substrate-free ZrO2 film with a thickness of 5 cation layers, cut parallel to the (110) plane of the polar Pca21 crystal, polar axis c, bare | PBEsol on r²SCAN+rVV10 geometries (remark: not checked against measurements) | specific surface energy (mean of both faces): 1.6 J/m² | ΔE vs. bulk monoclinic (P21/c): 811.8 meV per cation | relative energy of the parent bulk polymorph, referenced to bulk monoclinic P21/c: 52.3 meV per cation | absolute vacuum-level difference between the two surfaces: 0.13 eV
substrate-free Hf0.5Zr0.5O2 film with a thickness of 2 cation layers, cut parallel to the (001) plane of the polar Pca21 crystal, polar axis c, Hf and Zr in alternate planes, with 2 H2O taken up on each face and 1 × (H⁺ taken off on the positive face and H⁺ added on the negative face) per 26 Å² cell | HSE06 on r²SCAN+rVV10 geometries (remark: not checked against measurements) | specific surface energy (mean of both faces, relative to the crystal and free H2O at 0 K): -0.1 J/m² | excess energy over the bulk monoclinic (P21/c) polymorph and free H2O molecules at 0 K: -15.3 meV per cation | relative energy of the parent bulk polymorph, referenced to bulk monoclinic P21/c: 67.1 meV per cation
a free-standing (201) film of 8 cation layers cut from antipolar orthorhombic (Pbca) HfO2, indexed on a 10.0 × 5.2 × 5.0 Å cell, bare | r²SCAN+rVV10 (remark: not checked against measurements) | specific surface energy (mean of both faces): 2.0 J/m² | ΔE vs. bulk monoclinic (P21/c): 598.2 meV per cation | relative energy of the parent bulk polymorph, referenced to bulk monoclinic P21/c: 24.0 meV per cation | absolute vacuum-level difference between the two surfaces: 0.00 eV
freestanding anatase (I41/amd) TiO2 (112) slab with 6 cation layers, with 1 HF taken up on each face per 29 Å² cell | PBEsol on r²SCAN+rVV10 geometries (remark: not checked against measurements) | specific surface energy (mean of both faces, relative to the crystal and free HF at 0 K): 0.1 J/m² | adsorption energy per HF relative to the bare film (negative if favorable): -1.491 eV